DFT results

Within RPBE ΔSCF on r2SCAN+rVV10 geometries, a surface Co atom (bonded to 6 Si, and to C and Al of the adsorbate; 0.1 Å below the adsorbate-free surface's top heavy atom) beside intact adsorbed AlMe3 on bare CoSi2(111), ending in a Si-Co-Si trilayer (coverage 0.91 per nm²) (remark: its lab check passed, but had no case like this; at best metastable, as a reacted form is lower) is found to have an E_B(Co 2p3/2) − E_B(substrate Co 2p3/2) of -0.18 eV.

Within RPBE ΔSCF on r2SCAN+rVV10 geometries, a Co atom (bonded to 7 C, and to Rh of the surface) of intact adsorbed CoCp(CO)2 on bare Rh(111) (coverage 1.01 per nm²) (remark: not checked against measurements; at best metastable, as a reacted form is lower; less sure for a transition metal in a compound) is found to have a core-level Co 2p3/2 binding-energy shift (relative to Co bonded to 7 C in gaseous CoCp(CO)2, after adding the adsorbate-free surface's work function) of -2.59 eV.

Within RPBE ΔSCF on r2SCAN+rVV10 geometries, a surface Co atom (bonded to 9 Co, and to Si of the adsorbate; 0.1 Å below the adsorbate-free surface's top heavy atom) beside reacted Si2Cl6 (split into Cl3Si2 (on Co) and 3 × Cl (on Co)) on bare Co(0001) (coverage 1.19 per nm²) (remark: its lab check passed, but had no case like this; other products may be lower; about the mean of a spin-split line) is found to have an E_B(Co 2p3/2) − E_B(substrate Co 2p3/2) of -0.05 eV.

A Co atom (in a molecule with no bond to the surface; bonded to 5 C and Co; one of 2 alike) of intact adsorbed dicobalt hexacarbonyl tert-butylacetylene on OH-terminated amorphous SiO2 (4.1 OH nm⁻²) (0.69 nm⁻² coverage) was studied in PBEsol ΔSCF on r2SCAN+rVV10 geometries (remark: not checked against measurements; one small patch, and a learned potential made the glass; the surface is metastable, as it has a lower form; less sure for a transition metal in a compound), where its core-level Co 2p3/2 binding-energy shift (relative to Co bonded to 5 C and Co in gaseous CCTBA) equals -0.68 eV.